First-principles data

In6As5Sb [P-1] by r2SCAN → cell parameter a 4.048 Å, lattice constant b 7.064 Å, length of lattice vector c 10.76 Å
Pd6La2B [R-3m], (0001) facet, 10.3 Å thick film by HSEsol (remark: doubtful) → work function Φ 4.0 eV
Al3Ru6TaTi2 [P-3m1], neutral point defect v_Ru (next to 4 Al and 4 Ti), supercell of 36 atoms by HSEsol → N(E) within ~0.4 eV of EF 0.359 states/eV per atom
Ta6TiZr3Si8 [P1] by r2SCAN → ΔHf -0.8 eV/atom